{"formula": "ZnCrF₅(1 0 2̄)", "sg": "C2/c", "xc": "r2SCAN+U", "ionization energy [eV]": 7.02}
{"formula": "HgCd4Te5", "sg": "I-4", "case": "(210) surface", "xc": "r2SCAN+rVV10", "ionization energy [eV]": 5.41}
{"formula": "chalcopyrite copper aluminium diselenide(1 1 0)", "xc": "r²SCAN", "ionization energy [eV]": 5.48}
{"formula": "CdGa4Sb4S", "sg": "R3m", "case": "(11-20) surface", "xc": "r2SCAN+rVV10", "ionization energy [eV]": 4.95}
{"formula": "Ba₃ZrF₁₀(2 2 1)", "sg": "Cmcm", "xc": "r²SCAN", "ionization energy [eV]": 8.23}
{"formula": "ordered Mg₀.₅Zn₀.₅Te₀.₅S₀.₅(112̄0)", "sg": "P3m1", "xc": "r2SCAN+rVV10", "ionization energy [eV]": 5.60}
{"formula": "Cu2MgGeSe4", "sg": "I-42m", "case": "(001) surface", "xc": "r²SCAN", "ionization energy [eV]": 5.01}
{"formula": "Ba₂Ir₃O₈(1 0 0)", "sg": "C2/m", "xc": "r²SCAN", "ionization energy [eV]": 1.64}
{"formula": "InAsSe", "sg": "Pnma", "case": "(001) surface", "xc": "r2SCAN+rVV10", "ionization energy [eV]": 5.88}
{"formula": "lithium calcium germanate(0 0 1)", "sg": "I4̄2m", "xc": "r²SCAN", "ionization energy [eV]": 5.33}
{"formula": "In₂HfS₃(1 0 1̄)", "sg": "P2₁/m", "xc": "r2SCAN+rVV10", "ionization energy [eV]": 4.87}
{"formula": "Ge2Sb2Se5", "sg": "P-3m1", "case": "(0001) surface", "xc": "r²SCAN", "ionization energy [eV]": 5.31}